DFT results

When the reaction O-Zr(NMe2)3* + H2O → O-Zr(NMe2)2(OH)* + HNMe2 (co-reactant's ligand exchange; following O-H* + Zr(NMe2)4 → O-Zr(NMe2)3* + HNMe2; the grafted Zr is bonded to one O and one OH of the surface) on OH-terminated amorphous InGaZnO4 (6.9 OH/nm²) (slab model with a 1.16 nm² lateral cell) is calculated with transition-state theory on HSE06-D3(BJ)//r²SCAN+rVV10 (remark: r2SCAN+rVV10 missed its lab check on barriers; a higher saddle may lie on the way; a lower path may exist; one patch of a glass that a learned potential made), the log10 of the rate in s⁻¹ per unoccupied site for gas-phase reactant at 1 Torr crossing the barrier at 200 °C is 4.8, the log10 of the rate in s⁻¹ per unoccupied site for gas-phase reactant at 1 Torr crossing the barrier at 300 °C is 4.4, the log10 of the rate in s⁻¹ per unoccupied site for gas-phase reactant at 1 Torr crossing the barrier at 400 °C is 4.1, the log10 of the rate constant in s⁻¹ from the adsorbed state at 100 °C is 2.9, the log10 of the rate constant in s⁻¹ from the adsorbed state at 200 °C is 5.0 and the log10 of the rate constant in s⁻¹ from the adsorbed state at 300 °C is 6.4.
We ran r²SCAN+rVV10 on the reaction N-H* + MoO2(acac)2 → N-MoO2(acac)* + Hacac (MoO2(acac)2 = bis(acetylacetonato)dioxomolybdenum) at a full inhibitor layer of acetylacetone (enol) (bound by Hacac + NH2* → C5H7O2* + NH3; 3.4 per nm²), less one molecule per cell, on amorphous Si3N4 with 4.3 NH2 and 4.3 NH per nm² (1.16 nm² cell) (remark: not checked against measurements; crowded by its periodic images; its edge-sharing tetrahedra may be unusually reactive; one patch of a glass that a learned potential made; the slab has a lower form) and found that its energy barrier with respect to the adsorbed state is 2.20 eV.
We ran harmonic transition-state theory on rev-vdW-DF2 on the reaction AlH* → Al* + H* on Al-terminated γ-TiAl(110) (remark: this method missed its lab check on barriers) and found that its log10 of the forward rate coefficient in s⁻¹ at 200 °C is 2.7, its log10 of the forward rate coefficient in s⁻¹ at 300 °C is 4.5, its log10 of the forward rate coefficient in s⁻¹ at 400 °C is 5.7 and its log10 of the reverse rate constant in s⁻¹ at 300 °C, per site at unit coverages is 6.0.
When the gas-phase reaction BMe2(SiMe3) → BMe2 + SiMe3 is calculated with ωB97M-V//PBE0-D3(BJ) (remark: not checked against measurements), the enthalpy of bond dissociation at 298 K is 361.3 kJ mol⁻¹, the Gibbs free energy of reaction at 298 K and 1 bar is 311 kJ mol⁻¹, the Gibbs free energy of reaction at 500 K and 1 bar is 275 kJ mol⁻¹ and the Gibbs free energy of reaction at 700 K and 1 bar is 240 kJ mol⁻¹.
We ran RPBE//rev-vdW-DF2 on atomic zinc adsorbed as a layer on Ru(0001) (slab area 1.02 × 10⁻¹⁴ cm² per cell) (remark: not checked against measurements; lies above a mixture of thinner and denser layers in rev-vdW-DF2) and found that its mean adsorption energy (per adsorbate, negative for favorable adsorption) at a surface density of 3.9 nm⁻² is -1.26 eV, its mean adsorption energy (per adsorbate, negative for favorable adsorption) at a surface density of 5.9 nm⁻² is -1.27 eV, its mean adsorption energy (per adsorbate, negative for favorable adsorption) at a surface density of 7.9 nm⁻² is -1.32 eV, its mean adsorption energy (per adsorbate, negative for favorable adsorption) at a surface density of 9.8 nm⁻² is -1.32 eV, its mean adsorption energy (per adsorbate, negative for favorable adsorption) at a surface density of 11.8 nm⁻² is -1.35 eV and its mean adsorption energy (per adsorbate, negative for favorable adsorption) at a surface density of 13.8 nm⁻² is -1.38 eV.
When an O atom (of a hydroxyl; neighbours In at 2.18 Å (which has 6 O), In at 2.19 Å (6 O); H at 0.981 Å; 0.98 Å from the defect) at interstitial H (charge +1; as a hydroxyl; nearest metals In at 2.7 Å, In at 2.7 Å, In at 2.7 Å, Ga at 3.0 Å and In at 3.3 Å) in amorphous In-Ga mixed oxide with a molar In-to-Ga ratio of 1:1 is calculated with r²SCAN with half a core hole (remark: such values missed their lab check; a learned potential made the glass), the change in oxygen K-edge X-ray absorption onset energy from that of the same atom without the defect is 1.78 eV and the O K-edge XAS centroid shift vs. the same atom in the defect-free structure is 1.54 eV.
We ran a mean-field microkinetic model on r²SCAN+rVV10//rev-vdW-DF2 (worse than guessing on published processes) on the thermal AB cycle for Ir ALD on Ir(211) (A: (MeCp)Ir(chd), B: N2H4) (doses: 10 Pa for 2 s then 100 Pa for 10 s, with 5 s purges, chd: 1,3-cyclohexadiene) (remark: this model missed its lab check; every site acts as a step edge in the model; the precursor already loosens a ligand as it lands; the model has no sink for the precursor's carbon, so any that stays limits growth; no sign that the precursor is stable; near this end, growth that counts as self-limited may still rise with the dose) and found that its top of the ALD temperature window over a 50 to 400 °C sweep is 400 °C.
We ran r²SCAN on an O atom (bonded to 2 In and 1 Ga; 3.99 Å from the defect) at an O vacancy holding one H (charge -1; as H on metal; the missing O was bonded to 2 In and 1 Ga; nearest metals In at 1.7 Å, In at 1.8 Å, In at 2.1 Å, In at 3.0 Å and In at 3.6 Å) in amorphous In-Ga-Zn-O (In:Ga:Zn = 4:1:1) (remark: such values missed their lab check; a learned potential made the glass; it may ionize in a larger cell; metals trap two of the electrons, and in HSE06 such forms are almost never as stable as charge +1) and found that its ¹⁷O quadrupole coupling C_Q (eQV_zz/h) is 4.50 MHz and its asymmetry parameter η of the electric field gradient tensor is 0.65.
When an O_{i} center in baddeleyite (zirconium(IV) oxide) (lowest-energy structure taken separately for each charge) is calculated with r²SCAN (remark: not checked against measurements), the (2+/0) CTL above the VBM is 0.23 eV, the shift per unit pressure of the (+2/0) defect level measured from the valence band edge, E_T − E_V is 0 meV/GPa and the linear pressure coefficient of E_CBM − ε(+2/0) is 1 meV/GPa.
We ran r²SCAN-D4//ωB97X-D3(BJ) on MoF2⁻ formation by electron attachment to gas-phase MoOF2 with loss of a neutral oxygen atom (remark: not checked against measurements; a ground state's spin is unsure) and found that its minimum energy thermochemically required for the reaction at 0 K is 5.54 eV.
We ran r²SCAN on O at the coincidence interface of Cu(111) with O-terminated α-Al2O3(0001) (solute on an Cu site 1.7 Å from the interface, one per 0.72 nm², 13:4 cell match, 13.9° rotation, Al2O3 strain -4.2% and -4.2%) (remark: not checked against measurements; an idealized interface, with no sites tried inside the Al2O3; the host has moments that may be an artifact; the solute relaxes over 1 Å off that site) and found that its solute segregation energy, referenced to an interstitial site in bulk Cu (negative values favour segregation) is -0.76 eV.
When the aqueous conversion of [RuF4(OH)2]²⁻ (octahedral, triplet) to [RuF4(OH)2]²⁻ (octahedral, singlet) is calculated with LC-ωPBE-D3(BJ)/SMD//B3LYP-D4 with no outer waters (remark: not checked against measurements), the standard Gibbs free energy change at 25 °C is 86.0 kJ mol⁻¹.
We ran r²SCAN+rVV10 on GaEt3 adsorbed on fluorinated bixbyite In2O3(111), with 10.1 F per nm² (not dissociated, surface concentration 0.56E14 cm-2) (remark: the gap nearly closes, so it's sensitive to the cell and method; one of several forms of this termination; at best metastable, as a reacted form is lower in r2SCAN+rVV10) and found that its length of the shortest adsorbate-to-surface Ga-F bond is 1.90 Å, its largest change in Ga–C bond distance upon adsorption is 0.321 Å, its largest C-C bond length change, adsorbed minus free molecule is -0.047 Å and its largest change in C–H bond distance upon adsorption is -0.010 Å.
When a P_{Al} center in alpha-aluminum(III) oxide (charge 0, C3 symmetry, atom: the defect's P, with 3 O as neighbours) is calculated with r²SCAN, the Einstein frequency along the stiffest axis (all other atoms fixed) is 463 cm⁻¹, the single-atom vibrational frequency along the axis of intermediate stiffness with all other atoms frozen is 451 cm⁻¹, the single-atom vibrational frequency in the softest direction with all other atoms frozen is 451 cm⁻¹ and the highest single-atom vibrational wavenumber in a 80-site cell with one k-point and all other atoms frozen is 461 cm⁻¹.
When a Va_{Si} center in hafnon (hafnium(IV) silicate) (charge +1, spin 3/2, about Cs symmetry, nucleus: O with 1 Si at 1.78 Å and 2 Hf at 2.20 to 2.29 Å, 4.59 Å from the atom with the most spin, mean of 2 alike) is calculated with DD-PBE0 on HSE06 geometries (remark: this charge is never the stable one; a lower, rearranged state exists; the state is in doubt; the ground state is unsure), the isotropic ¹⁷O hyperfine constant A_iso is -20.0 MHz, the electron–nuclear dipolar coupling constant T for ¹⁷O (A∥ = A_iso + 2T) is -25.5 MHz, the ¹⁷O nuclear quadrupole coupling e²Qq/h is -7.00 MHz and the spin density integrated over the atom's Voronoi cell is 0.475 electrons.
When dissociative electron capture by gaseous RuO2F2 to give RuOF2 + O⁻ is calculated with PBE0-D3(BJ)//ωB97X-D3(BJ) (remark: not checked against measurements), the minimum energy thermochemically required for the reaction at 0 K is 2.12 eV.
We ran r²SCAN on Si3Ge (P-4m2) with a substitutional Ga concentration of 2.5×10²⁰/cm³ (2.08% of Ge lattice sites) (ordered-alloy model without spin-orbit coupling, periodic arrangement of neutral dopant atoms, undoped bulk r2SCAN cell dimensions) (remark: not checked against measurements) and found that its band velocity renormalization v/v_undoped at the Fermi surface (corrected for Brillouin-zone folding) is 0.99, its spectral weight of the unfolded band at the Fermi surface is 95 %, its Ga band character at E_F is 2.2 % and its wavefunction weight of the undoped band on the replaced atom at k_F is 0.7 %.
When interstitial H near the interface of amorphous Al2O3 on amorphous In3GaZn2O8 (5.8 Å into the amorphous Al2O3 from interface 1, bonded to 1 O at charge +1, bonded to 2 Al at charge -1) is calculated with HISS (remark: one site in one model; a metastable level in HSE06; its depth differs with its charge; the same calculation in HSE06 missed its lab check), the (0/-1) charge transition level above the a-In3GaZn2O8 VBM is 2.41 eV.
We ran r²SCAN on an extra Cu atom in amorphous La2O3 (charge +1, mean over cells) (remark: a learned potential made the glass) and found that its Bader charge of Cu in the initial state of the migration is 0.50 e, its total spin magnetic moment at the initial NEB endpoint is 0 μ_B, its d_NN(Cu) in the initial state of migration is 1.79 Å and its host strain energy at the start of the migration path is -0.32 eV.
When 50% Zr-substituted polar orthorhombic HfO2 (Pca21) with layer-by-layer dopant filling of adjacent cation planes normal to b (crossing pathway (O through the cation planes, via Pbcm), uniform ferroelectric switching in a Hf16Zr16O64 supercell at zero stress) is calculated with r²SCAN+rVV10, the mean anion–cation relative displacement is 0.693 Å and the effective charge of an anion over its travel is -2.03 e.
When HNMe2 adsorbed on chlorinated monoclinic HfO2(-111), with 2.3 terminal Cl and 6.9 bridging Cl per nm² (not dissociated, surface concentration 0.76E14 cm-2) is calculated with r²SCAN+rVV10, the shortest nonbonded N···Hf distance between adsorbate N and surface Hf is 3.56 Å.
We ran DD-RSH-CAM on a P_{In} center in ordered In0.125Al0.875N (No. 8) (atomically ordered alloy) and found that its nearest-neighbour distance d_NN of P (neighbour: N), charge +2 is 1.68 Å, its phosphorus displacement from the lattice site in the +2 charge state is 0.03 Å, its nearest-neighbour distance d_NN of P (neighbour: N), charge 0 is 1.75 Å and its phosphorus displacement from the lattice site in the 0 charge state is 0.12 Å.
When wurtzite Al0.75Sc0.25N with In on 8.33% of the cation sites (stress-free, one quasi-random Al32Sc12In4N48 cell, single domain) is calculated with r²SCAN (remark: not checked against measurements), the piezoelectric modulus e33 is 1.99 C/m², the piezoelectric modulus e31 is -0.66 C/m², the piezoelectric modulus e15 is -0.28 C/m² and the effective piezoelectric stress coefficient e31,f of a clamped film is -1.64 C/m².
We ran r²SCAN on an O atom (bonded to 2 In and 2 Ga; 3.28 Å from the defect) at interstitial H (charge -1; as H on metal; nearest metals Ga at 1.6 Å, Ga at 2.1 Å, Ga at 3.1 Å, In at 3.2 Å and In at 3.2 Å) in amorphous In-Ga-Zn-O (In:Ga:Zn = 3:1:1) (remark: not checked against measurements; a learned potential made the glass; usually not the lowest form at this charge; without the cell's charged background, about 0.2 eV higher per unit of positive charge; with the core hole its sign may differ) and found that its initial-state ΔBE(O 1s) vs. the O mean in the defect-free film is -0.04 eV and its initial-state ΔBE(O 1s) vs. the same atom without the defect is 0.04 eV.